Calculated properties

Q: What does HSE06 on r²SCAN geometries give for an O atom (bonded to 2 Ga and 2 Zn; to 1 In, 1 Ga and 1 Zn without the defect; 2.33 Å from the defect) at interstitial H (charge -1; as a hydroxyl; nearest metals Ga at 2.4 Å, In at 2.6 Å, Ga at 2.7 Å, Ga at 2.9 Å and Zn at 3.1 Å) in melt-quenched amorphous InGaZnO4 (quench rate 3 K/ps) (remark: such values missed their lab check; a learned potential made the glass; metals trap two of the electrons, and in HSE06 such forms are almost never as stable as charge +1; the sign means little, as η is near 1)?
A: The C_Q(¹⁷O) is -2.03 MHz.